Q: What does transition-state theory on optB88-vdW//r2SCAN+rVV10 give for the reaction N-H* + Hf(MeCp)2Me2 → N-Hf(MeCp)2Me* + CH4 (Hf(MeCp)2Me2 = dimethylbis(methylcyclopentadienyl)hafnium) at a full inhibitor layer of acetylacetone (enol) (bound by Hacac + NH2* → C5H7O2* + NH3; 3.4 per nm²) on amorphous Si$_{3}$N$_{4}$ with surface densities of 4.3 NH$_{2}$ and 4.3 NH per nm² (1.16 nm² surface unit cell, gas-phase pressure of 10 Pa) (remark: not checked against measurements; from a constrained structure, not a true saddle; its edge-sharing tetrahedra may be unusually reactive; one patch of a glass that a learned potential made; the slab has a lower form; with estimated vibrations)?
A: The log10(k/s⁻¹) from the adsorbed state at 250 °C is -70.5.

Q: What does transition-state theory on optB88-vdW//r2SCAN+rVV10 give for the reaction [C4H9O3P]H* + HfCp(NMe2)3 → [C4H9O3P]Hf(C5H5)(NMe2)2* + HNMe2 (HfCp(NMe2)3 = (cyclopentadienyl)tris(dimethylamido)hafnium) at a full inhibitor layer of butylphosphonic acid (bound by BuPO3H2 + OH* → PC4H10O3* + H2O; 3.3 per nm²), less one molecule per cell, on amorphous HfO2 with 6.7 OH per nm² (1.19 nm² cell, gas at 10 Pa) (remark: not checked against measurements; from a constrained structure, not a true saddle; one patch of a glass that a learned potential made; with estimated vibrations)?
A: The log10(k/s⁻¹) from the adsorbed state at 250 °C is 4.2.

Q: What does transition-state theory on optB88-vdW//r2SCAN+rVV10 give for the reaction [C4H9S]* + MoO2(acac)2 → acac* + [C4H9S]MoO2(acac) (MoO2(acac)2 = bis(acetylacetonato)dioxomolybdenum) at a full inhibitor layer of butanethiol (bound by BuSH → C4H9S* + ½ H2; 5.9 per nm²), less one molecule per cell, on clean Mo(110) surface (1.54 nm² surface unit cell, gas-phase pressure of 10 Pa) (remark: not checked against measurements; from a constrained structure, not a true saddle; with estimated vibrations)?
A: The log10(k/s⁻¹) from the adsorbed state at 250 °C is -15.2.

Task: estimate the transition-state theory on rev-vdW-DF2//r2SCAN+rVV10 result for the reaction Si-H* + EtOH → Si-OEt* + H2 (EtOH = ethanol) on Si(100)-(2×1) with H-Si-Si-H surface dimers (one H per dimer atom) (1.18 nm² surface unit cell, gas-phase pressure of 10 Pa) (remark: this method missed its lab check on sticking probabilities; with estimated vibrations).
Answer: log10(k/s⁻¹) from the adsorbed state at 250 °C -0.1